DFT (PBEsol) predicts that the band of the O-C stretch of CH3 bonded to O (2 modes per cell) at the reacting site after the step O-H* + Si(nPr)(OMe)3 → O-Si(nPr)(OMe)2* + MeOH on SiO2(101) (α-cristobalite, 4.9 single silanols/nm²) (simulation cell of 1.6 nm²) (remark: not checked against measurements; the product may have lower forms; rough, from few k-points) has an infrared intensity (per cell, summed over both in-plane directions) of 450 km/mol. DFT (PBEsol) gives the band of the Si-H stretch of SiH bonded to three Si (the lower in wavenumber of 2 such; one mode per cell) at the reacting site after the step Si-H* + Hf(NEt2)4 → Si-Hf(NEt2)3* + HNEt2 on Si(100)-(2×1)-H phase with all dimers doubly occupied as H–Si–Si–H (simulation cell of 1.2 nm²) (remark: not checked against measurements; the product may have lower forms; rough, from few k-points) an infrared intensity (per cell, summed over both in-plane directions) of 30 km/mol. rev-vdW-DF2 gives the band of the twist of NH2 bonded to Hf and Si (the highest in wavenumber of 3 such; one mode per cell) at the reacting site after the step N-H* + HfBr4 → N-HfBr3* + HBr on NH2/NH-terminated β-Si3N4(0001) (6.0 NH2 nm⁻², 6.0 NH nm⁻²) (simulation cell of 1.5 nm²) (remark: not checked against measurements; the product may have lower forms) an infrared intensity (per cell, field normal to the surface) of 4.2 km/mol.